DFT results

Within LAK on r²SCAN geometries, a Zn atom (bonded to 5 O; 3.85 Å from the defect) at an O vacancy holding one H (charge +1; as H on metal; the missing O was bonded to 2 In and 1 Zn; nearest metals Zn at 1.9 Å, In at 2.1 Å, In at 2.3 Å, Ga at 3.2 Å and Ga at 3.3 Å) in amorphous InGaZnO4 quenched at 270 K/ps (remark: such values missed their lab check; a learned potential made the glass) is found to have a nuclear quadrupole coupling constant C_Q of ⁶⁷Zn of 34.2 MHz.
The reaction [C4H7O2]* + Ru(EtCp)2 → EtCp* + [C4H7O2]Ru(EtCp) (Ru(EtCp)2 = bis(ethylcyclopentadienyl)ruthenium) at a full inhibitor layer of butanoic acid (bound by nPrCOOH + NH2* → C4H7O2* + NH3; 4.3 per nm²), less one molecule per cell, on NH2/NH-terminated amorphous Si3N4 (4.3 NH2/nm², 4.3 NH/nm²) (1.16 nm² supercell, gas pressure 10 Pa) was studied in transition-state theory on rev-vdW-DF2//r²SCAN+rVV10 (remark: not checked against measurements; from a constrained structure, not a true saddle; its edge-sharing tetrahedra may be unusually reactive; one patch of a glass that a learned potential made; the slab has a lower form; with estimated vibrations), where its log10 of the forward rate constant from the adsorbed state (s⁻¹) at 250 °C equals -37.2.